| Compound | Symmetry | Case | Functional | Remark | Energy of formation [eV/atom] | experimental value |
|---|---|---|---|---|---|---|
| TiVS₂Te₂ | P3m1 | - | PBE+D3(BJ) | - | -0.79 | - |
| TiPd | R-3m | - | SCAN | doubtful: it includes the strain energy of another functional's geometry | -0.42 | - |
| Co2PAs | P-6m2 | - | PBEsol | - | -0.46 | - |
| NbTiSi2 | Pmmm | - | PBEsol | doubtful: it includes the strain energy of another functional's geometry | -0.51 | - |
| ordered GeS₀.₅Se₀.₅ | Amm2 | - | rVV10 | - | -0.30 | - |
| Ti₅C₂N₃ | R-3m | - | LDA | - | -1.76 | - |
| TiTaAl₄ | Amm2 | - | PET-MAD-S 1.6 (machine-learned potential) | - | -0.39 | - |
| Ag2Pb | P6/mmm | - | PBE+D3(BJ) | - | 0.15 | - |
| WC-type MoN | P-6m2 | - | PET-OMAD-S (machine-learned potential) | doubtful: it includes the strain energy of another functional's geometry | -0.53 | MoN (phase not stated): formation enthalpy -70 kJ/mol, or -0.363 eV/atom |
| GdGa3O6 | Cm | - | PBEsol | - | -2.28 | - |
| GaAlBN3 | Cmcm | - | r²SCAN+rVV10 | doubtful: it includes the strain energy of another functional's geometry | -0.81 | - |
| CsKCa₂P₂ | Pmmm | - | PET-MAD-S 1.6 (machine-learned potential) | - | -0.69 | - |
| LaScSe₃ | P3m1 | - | SevenNet-l3i5 (machine-learned potential) | doubtful: it relaxed to a cell whose proportions differ from the given one's by over 8% | -1.70 | - |
| NbPtTe₄ | P2/m | - | PBE+D3(BJ) | - | -0.24 | - |
| CsKAgTlCl₆ | P4/nmm | - | PBEsol | - | -1.24 | - |
| cubic ZrO2 | Fm-3m | - | PBE | - | -3.37 | ZrO2 (monoclinic, P21/c): formation enthalpy -1100 kJ/mol (298 K) |
| Sc₅In₂N₇ | C2/m | C2/m chemical order, 48% hetero-pairs | r2SCAN | - | -1.52 | - |
| OsRuAs₄ | P2/m | - | PBE | - | -0.29 | - |
| Pb₃SO₆ | Cmcm | - | vdW-DF-C09 | doubtful: it includes the strain energy of another functional's geometry | -1.36 | Pb3SO6 (P21/m): formation enthalpy -334.4 kcal/mol (298 K) |
| Eu2Cu2Cd | P4/mbm | - | PBE+U | - | -0.17 | - |
| CuCo₄AlSe₈ | F-43m | - | PBEsol | - | -0.40 | - |
| CaF2-type cobalt disilicide | - | - | LDA | - | -0.62 | formation enthalpy -24.6 kcal/mol, or -0.356 eV/atom (298 K) |
| LuInGa₂O₆ | R3 | - | MACE-MPA-0 (machine-learned potential) | - | -2.32 | - |
| NaBiO₂ | C2/c | - | PBE | - | -1.35 | - |